At the PBEsol level, Ba3Ca2As4 in C2/m (remark: without LO-TO splitting) shows a highest Γ-point phonon frequency of 251 cm-1.
At the GFN1-xTB (tight binding) level, ordered Ge0.25Si0.75 in P2/m ((010) biaxial strain, ε = -0.5%) shows an average volume per atom of 22 Å3/atom.
At the BEEF-vdW level, Cu2CoBr4 in I-42m shows a largest on-site spin moment of 2.340 μ_B.
At the r2SCAN level, ScAlSi in I41md shows an enthalpy of formation of -0.5 eV per atom.